Computed values

gaseous SnH3F⁺, doublet, rearranged, cation of: fluorotrihydridotin
functional: ωB97X-D3(BJ)
ZPE: 0.626 eV
lowest harmonic vibrational frequency: 158 cm⁻¹
max. harmonic vib. freq.: 3928 cm⁻¹

amorphous In-Ga-Zn oxide (In:Ga:Zn = 5:1:6), Zn atom (with a share of the trapped electrons; neighbours O at 1.99, 2.00 and 2.01 Å; nearest metal Ga at 2.54 Å; 1.72 Å from the defect) at an O vacancy (charge 0; the missing O was bonded to 1 In, 1 Ga and 1 Zn; nearest metals Ga at 1.5 Å, Zn at 1.7 Å, In at 2.4 Å, Zn at 3.2 Å and In at 3.7 Å)
functional: r2SCAN ΔSCF
remark: not checked against measurements; a learned potential made the glass
Zn 2p core-level shift (CLS) from the mean Zn binding energy in the pristine film: -0.20 eV

intermediate in the gas-phase exchange of ligands between Nb(CH₃O)₅ and Al(CH₃)₃ to give Nb(CH₃O)₄(CH₃) and Al(CH₃O)(CH₃)₂, singlet, both breaking and forming bonds present
functional: ωB97X-D3(BJ)
distance between the Al and O atoms that become bonded in the reaction: 1.83 angstrom
aluminum-oxygen bond order from Mayer analysis for the bond that the reaction forms: 0.60

surface reaction CH₃CH(CH₂)CH₃_ads → CH₃C(CH₂)CH₃_ads + H_ads on NiAl(110), Al/Ni termination
functional: harmonic transition-state theory on r2SCAN+rVV10//rev-vdW-DF2
remark: the same calculation in rev-vdW-DF2 missed its lab check on barriers
log10 k_fwd (s⁻¹) at 200 °C: 6.5
log10 k_fwd (s⁻¹) at 300 °C: 7.6
log10 k_fwd (s⁻¹) at 400 °C: 8.5
log₁₀(k_−1/s⁻¹), reverse step, per site with θ = 1 for each reacting adsorbate, T = 300 °C: 4.7

densified vitreous SiO₂, one NO molecule, one amorphous cell, at its Si7O7 ring bottleneck, nearest atom 1.9 Å from the center in the gas-free matrix, minimum penetrant–matrix distance N–O 2.23 Å
functional: rev-vdW-DF2 on r2SCAN+rVV10 geometries
remark: not checked against measurements; the glass is a bond-switching model; the search can miss sites where the gas takes an electron or reacts; a lower path may be missing
permeation activation energy E_P (maximum along the most favorable pathway through the glass, measured from the free gas): 2.06 eV
percolation barrier for diffusion through the glass, measured from the deepest site: 1.89 eV

TS(RhH(CO)₄ + H → Rh(CO)₄ + H₂, gas-phase abstraction), doublet-state reaction
functional: ωB97X-D3(BJ)
magnitude of the imaginary wavenumber: 403 cm⁻¹
sum of Hirshfeld charges on the atoms of the first reactant: -0.02 e
α minus β electron population on the first reactant's atoms: 0.14

cyclo[CH2CH2CH2CH2CH2] adsorbed on Mo(321)
functional: rev-vdW-DF2
remark: this method missed its lab check
binding energy to the surface (negative if bound): -0.65 eV
E_form using CH₄ gas and H₂ gas as references: 2.81 eV

amorphous phase of In-Ga-Zn-O with 3:1:2 cation stoichiometry, O atom (neighbours Zn at 1.97 Å (which has 3 O), Zn at 2.00 Å (4 O), Zn at 2.09 Å (4 O), In at 2.10 Å (5 O); 2.43 Å from the defect) at an O vacancy (charge 0; the missing O was bonded to 2 In and 2 Zn; nearest metals Zn at 1.7 Å, In at 2.0 Å, Zn at 2.3 Å, In at 2.5 Å and In at 3.2 Å)
functional: r²SCAN
remark: not checked against measurements; a learned potential made the glass; it may ionize in a larger cell; with the core hole its sign may differ
O 1s BE shift (initial state only) vs. mean O BE of the defect-free film: 0.56 eV
O 1s binding energy shift in the initial-state approximation, relative to the same atom without the defect: 0.70 eV

amorphous Si4O5N2, reaction Si-N + H2O → Si-OH + H-N of one molecule with one Si-N bond, at one 1.73 Å bond picked as typical, with the attacked Si bonded to 2 O and 2 N, and the leaving N to 3 Si at angles of 131° and 131° to the bond
functional: PBE0-D3(BJ) on r2SCAN+rVV10 geometries
remark: a learned potential made the glass
theoretical supercell bandgap at the Γ point prior to insertion of the molecule: 6.07 eV
theoretical supercell band gap at Γ with the unreacted molecule nearby: 6.18 eV

surface-hydroxylated α-Al₂O₃(0001) with bridge-bonded OH at an areal density of 15.3 nm⁻², band of the bend of OH bonded to two Al and Mo (mixed with the bend of OH bonded to two Al; the highest in wavenumber of 4 such; one mode per cell) at the reacting site after the step O-H* + MoOCl4 → O-MoOCl3* + HCl, in-plane cell area of 1.4 nm²
functional: PBEsol
remark: such values missed their lab check in r2SCAN+rVV10; the product may have lower forms
harmonic vibrational frequency: 1134 cm⁻¹

an isolated pair of neutral B and Pt atoms, lowest electronic state found, relative to the separate atoms
functional: scalar-relativistic r2SCAN
remark: not checked against measurements
interaction energy at a separation of 0.5 Å: 612.7 eV
interaction energy at a separation of 0.6 Å: 345.0 eV
interaction energy at a separation of 0.7 Å: 200.6 eV

wurtzite CoO(0001) with 5.7 bridging OH per nm² (a model of cobalt's native oxide), reaction [C6H6N]* + Hf(NMe2)4 → NMe2* + [C6H6N]Hf(NMe2)3 (Hf(NMe2)4 = tetrakis(dimethylamido)hafnium) at a full inhibitor layer of aniline (bound by aniline + OH* → C6H6N* + H2O; 3.6 per nm²), less one molecule per cell,, 1.40 nm² cell, gas at 10 Pa
functional: transition-state theory on HSE06-D3(BJ)//r2SCAN+rVV10
remark: not checked against measurements; a higher saddle may lie on the way; from a constrained structure, not a true saddle; in the adsorbed product the ligand only bridges to the surface; the products lie above the transition state; the top may be a constrained point on the way into the layer; with estimated vibrations
base-10 logarithm of the reverse rate coefficient in s⁻¹ at 250 °C: 8.8

ionizing electron–Mo(PH₃) collision yielding PH₃⁺ + Mo + 2e in the gas phase
functional: PBE0-D3(BJ)//ωB97X-D3(BJ)
remark: not checked against measurements; a species has a lower, rearranged form
thermodynamic threshold (T = 0 K): 9.94 eV

La10Si8O3 (space group P6/mmm), r2SCAN structure
functional: r²SCAN
v_F (Fermi-surface average): 2.90 ×10⁵ m/s

gas-phase reaction AlMe2(NHiPr) → AlHMe2 + HN=CMe2
functional: transition-state theory on PBE0-D3(BJ)
remark: not checked against measurements; the saddle lies below the separated products
lg(k∞/s⁻¹) at T = 200 °C: -1.7
lg(k∞/s⁻¹) at T = 300 °C: 0.9
lg(k∞/s⁻¹) at T = 400 °C: 2.8

wurtzite BeO (space group P6₃mc, hexagonal), fluorine substitutional on oxygen (FO)
functional: HSE06
remark: the carriers may be the host's own; the host's gap may be too narrow; this method missed its lab check
transition level ε(+1/−1) measured from the VBM: 7.78 eV
transition level ε(+1/−1) measured down from the CBM: 1.79 eV

excess nitrogen atom in a-Ru₅₀Ta₅₀, in one cell, at the highest saddle of the easiest endless path, with nearby atoms Ru 2.02, Ta 2.03, Ru 2.06, Ta 2.12, Ta 2.21, Ta 2.57 Å away
functional: r²SCAN
remark: a learned potential made the glass; no mode is imaginary here, as the unstable one also moves the host
lowest of the three N vibrational frequencies with host atoms fixed: 230 cm⁻¹
intermediate of the three vibrational eigenfrequencies of the N atom in a static host: 595 cm⁻¹
nitrogen vibrational wavenumber in the fixed host (highest of three modes): 679 cm⁻¹

WO₂Br₂ on the (110) surface of tungsten
functional: rev-vdW-DF2
remark: a bond is so stretched that an adsorbate may be little more than its pieces
change in zero-point energy upon adsorption: 0.01 eV
net Bader charge of the adsorbate: -1.66 e
work function change upon adsorption at one adsorbate per 1.14 nm²: -0.22 eV
harmonic ν_max of the adsorbate: 689 cm⁻¹

Al₃Sc (space group Pm3̄m, cubic), one P atom captured by the Al monovacancy, P neighboring 4 Sc and 8 Al, vacancy creation included, reference states: P2(g) for added P, elemental aluminum for removed Al
functional: PBEsol on rescaled r2SCAN geometries
remark: not checked against measurements
solution energy without ZPE correction: -0.95 eV
E_sol incl. r2SCAN ZPE: -0.94 eV

gas-phase dissociative ionization e⁻ + HfMeCl3 → HfMeCl2⁺ + Cl + 2 e⁻
functional: B2GP-PLYP-D3(BJ)//ωB97X-D3(BJ)
remark: not checked against measurements
thermodynamic threshold (T = 0 K): 12.69 eV

O vacancy near the interface of orthorhombic Hf₀.₅Zr₀.₅O₂(100) on amorphous SiO₂, 0.3 Å into the orthorhombic Hf0.5Zr0.5O2 from interface 2, at a site bonded to 1 Hf + 1 Si + 1 Zr
functional: HISS
remark: one site in one model; a metastable level in HSE06; the defect moves or rebonds away from this site; the same calculation in HSE06 missed its lab check
Fermi energy, from the orthorhombic Hf₀.₅Zr₀.₅O₂ VBM, at which charge states +2 and +1 are equally stable: 5.09 eV
Fermi energy, from the orthorhombic Hf₀.₅Zr₀.₅O₂ VBM, at which charge states +1 and 0 are equally stable: 3.95 eV

amorphous In-Zn oxide (In:Zn = 1:5), O atom (bonded to 4 Zn; 3.91 Å from the defect) at interstitial H (charge +1; as a hydroxyl; nearest metals Zn at 2.4 Å, Zn at 2.4 Å, Zn at 2.6 Å, Zn at 2.7 Å and Zn at 2.7 Å)
functional: LAK on r2SCAN geometries
remark: such values missed their lab check; a learned potential made the glass
¹⁷O quadrupole coupling constant (C_Q): 1.07 MHz

gaseous Ru(PMe3), name: (trimethylphosphine)ruthenium
functional: ωB97M-V//ωB97X-D3(BJ)
ΔE_relax (cation, neutral geometry → cation geometry): -0.22 eV

atomic C adsorbed on Ru(10-15) precovered with 8.9 CO per nm², 1.35 nm² cell
functional: optB88-vdW//rev-vdW-DF2
remark: the same calculation in rev-vdW-DF2 missed its lab check on clean surfaces; the search may have missed a lower arrangement of the layer
E_form using CH₄ gas and H₂ gas as references: 1.21 eV
weakening of adsorption relative to the clean surface (positive if weaker): 0.06 eV

one H2 molecule on free-standing monolayer 1H-MoS2 with O in place of one S of the upper face
functional: RPBE-D3(0) on r2SCAN+rVV10 geometries
remark: r2SCAN+rVV10 missed its lab check on the few such cases measured
adsorption energy (in its physisorption well on the upper side, negative if bound): -0.096 eV

transformation of surface-bound Mo(NH₂)Cl₄ into surface-bound Mo(HCl)(NH)Cl₃ on the Mo/N-terminated (001) facet of β-phase Mo₂N
functional: r2SCAN+rVV10//rev-vdW-DF2
remark: this method puts whole depositions too far uphill; may include the slab's own magnetism
energy change of the surface reaction, each species adsorbed on its own: 1.68 eV

(Be, Zr)-codoped w-AlN with Be on 16.7% and Zr on 16.7% of cation sites, σ = 0, monodomain, single SQS configuration, Al₃₂Be₈Zr₈N₄₈
functional: r2SCAN+rVV10
remark: not checked against measurements
C11: 300 GPa
C12: 137 GPa
C13: 129 GPa
C33: 271 GPa
C44: 106 GPa

the gas-phase ion-pair formation e⁻ + Ti(OMe)4(OH2) → Ti(OMe)4⁻ + H2O⁺ + e⁻
functional: r2SCAN-D4//ωB97X-D3(BJ)
remark: not checked against measurements
thermodynamic threshold (T = 0 K): 12.67 eV

H₂O₂-induced oxidation in water of the Si–Ge linkage in a Si(GeH₃)F₂–GeH₃ cluster representing SiGe, with 3 extra water molecules treated explicitly, 1 mol L⁻¹ etchant, oxidation via a multistep mechanism
functional: r2SCAN-D4/SMD//B3LYP-D4
remark: this method missed its lab check; ωB97M-V's barriers for Ge and SiGe are far above those from measured etch rates
ΔG‡(25 °C, largest rise from reactants or any earlier minimum): 27.6 kJ mol⁻¹
common logarithm of the transition-state theory (TST) rate per bond per second in 1 molar etchant at 25 °C: 8.0

gas-phase DEA reaction MgClI + e⁻ → MgI + Cl⁻
functional: ωB97M-V//ωB97X-D3(BJ)
remark: not checked against measurements
thermodynamic threshold (T = 0 K): 1.18 eV

gas-phase dissociative electron attachment e⁻ + SeH(OtBu) → SeH + OtBu⁻
functional: B2GP-PLYP-D3(BJ)//ωB97X-D3(BJ)
remark: not checked against measurements
thermodynamic threshold (T = 0 K): 0.39 eV

coincidence interface of Cu(111) with Ti(0001), CSL-type match of 4:3 surface cells, in-plane rotation 30°, Ti strain -0.6% and -0.6%
functional: r²SCAN
remark: an idealized interface
shortest Cu-Ti distance across the interface: 2.49 angstrom